Computed values

Task: estimate the PBEsol result for Re2AuNaO8 [I-4] (at 3 GPa).
Answer: electron effective mass m* 0.73 m₀

Task: estimate the PBE result for VCdO3 [P4mm] (on the lattice of PbVO3).
Answer: density of states within about 0.2 eV of the Fermi energy 0.327 states/eV per atom, spin polarization near the Fermi level 80.11 % and maximum spin magnetic moment on a single atom 0.766 Bohr magnetons

Task: estimate the HSE06 result for Hf2ZrS4Se2 [P3m1].
Answer: calculated electronic band gap 1.11 eV

Q: What does PBEsol give for Zn5Se4Te [I-4m2]?
A: The average volume per atom is 23.5 Å3/atom.

Task: estimate the r2SCAN result for ScVF6 [P-31m].
Answer: density of states within about 0.2 eV of the Fermi energy 0.702 states/eV per atom, spin polarization near the Fermi level 100 % and maximum spin magnetic moment on a single atom 1.533 Bohr magnetons

Task: estimate the r2SCAN result for GeC3O8 [C2] (+2% uniaxial strain along [100]).
Answer: unit-cell parameter a 6.039 Å, lattice constant b 5.879 Å, lattice constant c 6.051 Å, ρ 3.659 g/cm^3, average nearest-neighbor distance 1.404 Å and shortest center-to-vertex distance in the C coordination polyhedron 1.362 Å

Q: What does LDA give for HfZrO4 [P-4m2] (-1.5% biaxial strain in the (001) plane)?
A: The average volume per atom is 10.4 Å3/atom.

Task: estimate the GLLB-SC result for Ruddlesden-Popper Sr2TiO4 [I4/mmm] (remark: doubtful).
Answer: electron effective mass m* 0.79 m₀